First-principles data

1. WRu₂Ni [P4/mmm]: PBEsol (remark: without LO-TO splitting) highest optical phonon frequency at Γ 234 cm^-1
2. InSbF₆ [C2/m], +1.5% shear deformation between [100] and [010]: r2SCAN (remark: without LO-TO splitting) highest optical phonon frequency at Γ 549 cm^-1
3. LiCaTeI [R3m]: PET-OMat-S+D3(BJ) (machine-learned potential) (remark: without LO-TO splitting) highest optical phonon frequency at Γ 342 cm^-1
4. CdCrF₆ [R3̄]: r2SCAN (remark: without LO-TO splitting) highest optical phonon frequency at Γ 631 cm^-1
5. CoPt [Pmma]: HSEsol (remark: doubtful: the run may have ended in a false, metastable or unconverged electronic or spin state; without LO-TO splitting) highest optical phonon frequency at Γ 269 cm^-1
6. Ca₃SeC₃ [P6̄m2], [0001] axis strained uniaxially by -1.5%: PBEsol (remark: without LO-TO splitting) highest optical phonon frequency at Γ 1733 cm^-1
7. Ta3NbW4 [P4/mmm]: HSE06 (remark: without LO-TO splitting) highest optical phonon frequency at Γ 248 cm^-1
8. ZrNi2P2 [I4/mmm]: BEEF-vdW (remark: without LO-TO splitting) highest optical phonon frequency at Γ 429 cm^-1